formula, system, theory, remark, result
hcp Ru(0001) / 7.1 O atoms per nm² / fcc Rh(111) junction, "bottom layer first, strain at most 0.3%, close-packed rows parallel", r²SCAN, this method missed its lab check; an idealized interface; the parted faces rebuild; it has moments that may be an artifact, work of separation at the weakest cut 2.63 J/m^2
the fcc Cu(001) / 15.6 O atoms per nm² / fcc Cu(001) junction, "listed from the bottom up, close-packed rows parallel", r²SCAN, this method missed its lab check; an idealized interface; the parted faces rebuild; it has moments that may be an artifact; a lower structure may exist, work of separation at the weakest cut 0.92 J/m^2
Σ3 (110) twist grain boundary in fluorite CoSi2, -, r²SCAN, not checked against measurements; may include another fault beside the boundary; a lower structure may exist, interfacial work of separation 3.14 J/m^2
asymmetric Σ11 (441)/(-2-25) [1-10] tilt grain boundary in face-centered cubic silver, -, RPBE, not checked against measurements; a lower structure may exist; the work of separation may be too high; may not be converged; may depend on the cell's size, interfacial work of separation 1.00 J/m^2
(130) twin interface in monoclinic HfO₂, -, HSE06, not checked against measurements; a lower structure may exist, interfacial work of separation 2.58 J/m^2
Σ19 (32-50)[0001] symmetric tilt grain boundary in hcp Ru, -, PBEsol, not checked against measurements; a lower structure may exist; the work of separation may be too high; may not be converged, interfacial work of separation 6.07 J/m^2
Σ11 (332)[1-10] symmetric tilt grain boundary in CsCl-type RhAl, -, PBEsol, not checked against measurements, interfacial work of separation 3.45 J/m^2
symmetric Σ25 (710) [001] tilt boundary in bcc molybdenum, -, r²SCAN, not checked against measurements, interfacial work of separation 5.18 J/m^2
the Σ43 (335)[1-10] symmetric tilt grain boundary in CsCl-type NiAl, -, PBEsol, not checked against measurements; a lower structure may exist; the cut leaves faces that lie above the crystal's plain ones; may depend on the cell's size, interfacial work of separation 3.82 J/m^2
twin boundary parallel to (401) in β-phase Ga₂O₃, -, HSE06, not checked against measurements, interfacial work of separation 1.31 J/m^2
the C54 TiSi2(001) / 7.7 C atoms per nm² / bcc Mo(110) junction, "listed from the bottom up, matched at 4:11 surface cells, strained by up to 2%, each crystal's close-packed rows turned from the last one's by 13°, with a the shortest axis and c the longest", RPBE, the same calculation in r2SCAN missed its lab check; an idealized interface; the parted faces rebuild; a lower structure may exist, work of separation at the weakest cut 2.59 J/m^2
hcp Hf (20-23)[1-210] symmetric tilt grain boundary, -, PBEsol, not checked against measurements, interfacial work of separation 3.34 J/m^2